First-principles data

crystal & space group & method & result \\
\hline
rhombohedral Pt3Te4S2 & No. 146 & DFT-PBEsol & density 9.752 g/cm³; mean distance to the nearest neighbour 2.556 Å; lattice constant a 6.739 Å; lattice constant c 15.06 Å; mean distance from Te to its 3 nearest neighbours 2.655 Å \\
Sc3In3AlGaN8 & Cm & DFT (LDA) & density 6.562 g/cm³; mean distance to the nearest neighbour 2.173 Å; lattice constant a 20.50 Å; lattice constant b 3.142 Å; lattice constant c 5.428 Å; β of the conventional cell 95.16 ° \\